First-principles data

crystal, space group, case, theory, result
rhombohedral Mg2 S1 Se1, "R-3m, #166", (10-14) face, r²SCAN, surface formation energy 0.4 J/m^2
monoclinic yttrium orthosilicate (Y2SiO5), "C2/c, #15", -, HSE, formation energy from the elements -3.5 eV/atom
Pd5GaAl2, I4/mmm, -, r²SCAN, magnetic moment per atom 0.0 μ_B/atom
monoclinic Ru1 Si24 Ta11, "C2, #5", (11-2) face, r²SCAN, surface formation energy 2.0 J/m^2
orthorhombic zinc tin nitride, "Pna2_1, #33", -, r2SCANh, calculated bandgap energy 1.2 eV
hexagonal In9 K1 Ni2, "P6/mmm, #191", -, r2SCAN+rVV10, shear elastic modulus 26 GPa; Young's modulus 67 GPa
triclinic Hg8 Te12 Ti1 Zn3, "P1, #1", -, r2SCAN+rVV10, bulk modulus B0 45 GPa
tetragonal Cr1 Pt4 Rh4, "I4/mmm, #139", (301) face, RPBE, hydrogen adsorption energy calculated with the RPBE functional -0.47 eV; CO adsorption energy (RPBE) -1.795 eV; DFT-RPBE adsorption energy of atomic hydrogen minus that of CO 1.32 eV